Crystal & Space group & Case & Functional & Remark & Result \\
\hline
gaseous TaF4(OiPr) & - & name: tetrafluoro(isopropoxo)tantalum & binary-encounter-Bethe (BEB) theory on G0W0 levels//ωB97X-D3(BJ) & not checked against measurements & peak electron-impact TICS 17.9 Å²; electron energy at the peak of the ionisation cross section 97 eV \\
the reaction SiF2N(CH3)2* → N(CH3)2* + SiF2* on Si/Ti-terminated Ti5Si3(0001) & - & - & r²SCAN+rVV10//rev-vdW-DF2 & not checked against measurements; run without spin, with rev-vdW-DF2's change with spin added; the program warned about an electronic state & ΔE$_{rxn}$ (species adsorbed separately) -0.01 eV \\
gas-phase ligand exchange via proton transfer VCl₄ + (CH₃)₂NNH₂ → V(CH₃N(CH₃)NH)Cl₃ + HCl & - & - & transition-state theory with Eckart tunneling on r²SCAN-D4//ωB97X-D3(BJ) & the same calculation in ωB97M-V missed its lab check on rates; overstated, as the saddle lies below the reactants & decadic logarithm of the reaction rate constant in cm³ per molecule per second at 100 °C in the high-pressure limit -11.6; decadic logarithm of the reaction rate constant in cm³ per molecule per second at 200 °C in the high-pressure limit -12.3; decadic logarithm of the reaction rate constant in cm³ per molecule per second at 300 °C in the high-pressure limit -12.7; decadic logarithm of the reaction rate constant in cm³ per molecule per second at 400 °C in the high-pressure limit -13.0 \\
Cl on O's site in a stack of amorphous Ta2O5 between TiN(001) electrodes with 5.2 more O per nm² & - & 2.2 Å from the electrode's outer plane at interface 1, at a site bonded to 1 Ta + 1 Ti, 8.6×10¹³ per cm² & PBEsol & one site in one model; not checked against measurements & defect formation energy at the electrode Fermi level, referenced to Cl$_{2}$ and O$_{2}$ molecules 2.60 eV \\
a-SiO$_{2}$ (4.1 OH/nm²) & - & band of the antisymmetric C-H stretch of CH3 bonded to N (the 3rd highest in wavenumber of 3 such; one mode per cell) at the reacting site before the step O-H* + (O)2Hf(NEtMe)2* → (O)3Hf(NEtMe)* + HNEtMe (earlier: Hf(NEtMe)4 binds at O-H and loses NEtMe as HNEtMe, then the grafted group loses NEtMe as HNEtMe to another O-H), 1.5 nm² cell & rev-vdW-DF2 & such values missed their lab check in r2SCAN+rVV10; one small patch, and a learned potential made the glass & band position (harmonic approximation) 2904 cm-1 \\
a-GaZnO (Ga:Zn = 2:1) & - & O atom (bonded to 3 Ga; 3.61 Å from the defect) at interstitial H (charge -1; as H on metal; nearest metals Ga at 1.5 Å, Ga at 3.3 Å, Zn at 3.3 Å, Ga at 3.3 Å and Ga at 3.4 Å) & r2SCAN & such values missed their lab check; a learned potential made the glass; usually not the lowest form at this charge; includes a lasting rearrangement of the glass & ¹⁷O NMR quadrupolar coupling parameter C_Q 6.06 MHz; η (EFG) 0.20 \\
Ru2Al3 & I4/mmm & free-standing 0.75 nm diameter [100] nanowire, 10 atoms per repeat, as Al6Ru4, 300 K, current along the wire & PBEsol on rescaled r²SCAN geometries & not checked against measurements; functionals differ widely on its moments & ballistic Landauer conductance 5.48 G₀; ballistic conductance normalised to cross-sectional area 0.968 ×10¹⁵ S/m²; area-normalized ballistic conductance relative to bulk 1.97; conductivity normalised by its bulk value at the same constant τ 1.24 \\
WSi2 & I4/mmm & 0.2 at.% excess W & PBEsol + dilute-defect thermodynamics & the same calculation in r2SCAN missed its lab check on diffusion in compounds; a lower path may exist; may not be converged with the cell's size & E$_{a}$ = E$_{f}$ + E$_{m}$ for diffusion in the ab plane mediated by Si antisite-vacancy pairs at 300 °C, effective value 16.55 eV; total effective activation energy for diffusion perpendicular to the c axis by vacancy pairs (divacancies) at 300 °C, formation plus migration 8.93 eV; effective activation energy of diffusion perpendicular to the c axis at 300 °C, W interstitial mechanism, formation and migration included 8.39 eV \\